Calculated properties

r2SCAN+rVV10 gives ZrO$_2$:Sc,W (6.25 and 3.12 cat%, respectively) in the monoclinic P21/c phase (stress-free, one quasi-random Zr29Sc2WO64 cell) a Bader charge of Sc (average) of 2.12 e, a Bader charge of Zr (average) of 2.68 e, a Bader charge of W (average) of 3.13 e and a Bader charge of O (average) of -1.33 e.

r2SCAN+rVV10 predicts that the polar Pca2₁ phase of HfO$_2$ with 3.12 cat.% Sc and 3.12 cat.% V (stress-free, one quasi-random Hf30ScVO64 cell) has a Bader charge of Sc (average) of 2.13 e, a Bader charge of Hf (average) of 2.73 e, a Bader charge of V (average) of 2.36 e and a Bader charge of O (average) of -1.35 e.